Calculated properties

* Al(N(CH3)2)2Cl adsorbed on Al/Cu-terminated η2-CuAl(001) (axes b < c < a): RPBE//rev-vdW-DF2 (remark: the same calculation in rev-vdW-DF2 missed its lab check) adsorption energy (negative values indicate binding) -1.61 eV, ΔEf (vs. Al(s), CH₄(g), NH₃(g), HCl(g), H₂(g)) 1.59 eV
* C5H5 overlayer on Si-terminated Mo₅Si₃(110), supercell area of 1.68 nm²: RPBE//rev-vdW-DF2 (remark: not checked against measurements) mean energy of formation per adsorbate from CH₄(g) and H₂(g) at 0.6 per nm² 6.71 eV, mean energy of formation per adsorbate from CH₄(g) and H₂(g) at 1.2 per nm² 6.74 eV, mean energy of formation per adsorbate from CH₄(g) and H₂(g) at 1.8 per nm² 6.74 eV, mean energy of formation per adsorbate from CH₄(g) and H₂(g) at 2.4 per nm² 6.83 eV, mean energy of formation per adsorbate from CH₄(g) and H₂(g) at 3.0 per nm² 7.00 eV, mean energy of formation per adsorbate from CH₄(g) and H₂(g) at 3.6 per nm² 7.04 eV
* loss of one H atom from adsorbed CH₃CH(CH₃)OH to the Ir(111) surface, leaving CH₃CH(CH₂)OH* and H*, at a CO precoverage of 7.8 per nm², supercell area of 1.03 nm²: RPBE//rev-vdW-DF2 (remark: the layer rearranges into a higher form than its reference, and a lower one may exist) apparent activation energy relative to the gas-phase reactant 2.37 eV, ETS(covered) − ETS(clean), both relative to the gas phase 1.43 eV
* interstitial H near the interface of HfO2/SiO2 on Si(001), 2.8 Å into the amorphous SiO2 from interface 3, the second interface of SiO2 with HfO2, bonded to 1 O at charge +1, bonded to 1 Si at charge -1, Fermi level at the VBM of Si, against H2 molecules: HSE (remark: one site in one model; includes a wider rearrangement of the stack; its rebonding leaves an atom further out short of a bond; not checked against measurements) E_form(q = -1) 1.24 eV
* Si diffusion along the coincidence interface of Ir(111) with N-terminated TiN(111), matched at 16:13 surface cells, rotated by 13.9°, TiN strained by 0.8% and 0.8%: r²SCAN (remark: this method missed its lab check; an idealized interface) excess energy of Si on a substitutional site over the most favorable Si configuration there 0.00 eV, energy of the Si_Ir–V_Ir pair relative to the most stable Si state there 0.65 eV, interstitial or interstitialcy Si defect energy, with the most stable Si state there as zero 0.23 eV
* amorphous InGaZnO_x (In/Ga/Zn molar ratio 1/2/1), Ga atom (neighbours O at 1.82, 1.89 and 1.94 Å; H at 1.60 Å; nearest metal Zn at 3.19 Å; 1.6 Å from the defect) at an O vacancy holding one H (charge -1; as H on metal; the missing O was bonded to 1 In, 1 Ga and 1 Zn; nearest metals Ga at 1.8 Å, Zn at 2.1 Å, In at 2.6 Å, Zn at 3.0 Å and Ga at 3.2 Å): r²SCAN (remark: such values missed their lab check; a learned potential made the glass; it may ionize in a larger cell; metals trap two of the electrons, and in HSE06 such forms are almost never as stable as charge +1) ⁷¹Ga quadrupole coupling constant (C_Q) -24.0 MHz, quadrupolar asymmetry parameter ηQ 0.68
* wurtzite ZnO with Hf on 2.08% of the cation sites and compensating vacancies on 2.08% of the cation sites, stress-free, one quasi-random Zn46HfO48 cell, uniform polarization reversal through the layered hexagonal structure: r2SCAN+rVV10 volume per cation site (TS) 22.56 Å³, ratio of lattice constants c/a at the transition state 1.318, computed Eg (at the transition state) 1.54 eV
* In(NH₂)₂Cl + NH₃ → In(NH₂)₃ + HCl (gas-phase protonolysis): collision-limit rate theory on PW6B95-D3(BJ)//ωB97X-D3(BJ) (remark: the same calculation in ωB97M-V missed its lab check on rates; no saddle was found, and the real rate may be far lower) log10 of an upper bound on the high-pressure-limit rate coefficient in cm³ molecule⁻¹ s⁻¹ at 100 °C -26.1, log10 of an upper bound on the high-pressure-limit rate coefficient in cm³ molecule⁻¹ s⁻¹ at 200 °C -22.5, log10 of an upper bound on the high-pressure-limit rate coefficient in cm³ molecule⁻¹ s⁻¹ at 300 °C -20.2, log10 of an upper bound on the high-pressure-limit rate coefficient in cm³ molecule⁻¹ s⁻¹ at 400 °C -18.5